Simulation summary

formula & symmetry & case & method & remark & result \\
\hline
K2CuAs & #63 & at 1.5 gigapascals & optB88-vdW & - & volume per atom 26.0 A^3/atom \\
3C-SiC & - & under uniaxial strain of -1% in the [001] direction & DFT-PBEsol & - & lowest zone-center optical phonon frequency (negative if imaginary) 804.9 cm^-1 \\
CaLaRu2O6 & #225 & - & DFT-PBEsol & - & electronic DOS in a window of about ±0.2 eV centered on the Fermi energy 0.611 states/eV per atom; spin polarization near the Fermi level -31.56 %; largest atomic spin magnetic moment 0.738 μB \\
Mg2ZnO3 & #164 & under uniaxial strain of -0.5% in the [0001] direction & PBEsol+D3(BJ) & - & static relative permittivity 13.0 \\
CuGeO2 & C2/m & at 3 GPa & rev-vdW-DF2 & - & theoretical bandgap 0.00 eV \\
Sr2ZrNbO6 & #123 & - & MACE-MPA-0 (machine-learned potential) & - & volume per atom 14.2 A^3/atom \\
AgCu2Sn & #166 & at 1.5 gigapascals & DFT (r2SCAN) & - & relative change in volume ΔV/V_0 -1.314 % \\
CoPtAl & P3m1 & - & EAM (force field) & doubtful: it relaxed to a cell whose proportions differ from the given one's by over 8% & C44 49.94 GPa; isotropic Poisson ratio (VRH) 0.356; speed of sound (longitudinal, polycrystalline) 4.750 km/s; shear sound speed (polycrystalline) 2.245 km/s; Debye temperature from elastic constants 312.8 K \\
MoTe2 & - & 2D form, under an in-plane biaxial strain of +1.5% & DFT-PBE & - & strain energy 5.754 meV atom⁻¹; average in-plane stress (tensile positive) 1.618 N/m \\
L10 FeNi & P4/mmm & at 10 GPa & DFT-PBEsol & - & theoretical bandgap 0.00 eV \\
Sn2SSe & - & 2D form & DFT (r2SCAN) & doubtful: it relaxed to a cell whose proportions differ from the given one's by over 8% & CBM depth below vacuum 3.23 eV \\
PdPt2NiSi4 & #6 & - & DFT (LDA) & - & volume per atom 13.9 A^3/atom \\